Simulation summary

| Compound | Functional | Remark | Thermochemical threshold energy at 0 K [eV] |
|---|---|---|---|
| gas-phase dissociative ionization e⁻ + Ti(C5Me5)(OMe) → Ti(C5Me5) + OCH3⁺ (rearranged) + 2 e⁻ | B2GP-PLYP-D3(BJ)//ωB97X-D3(BJ) | not checked against measurements; a ground state's spin is unsure | 12.28 |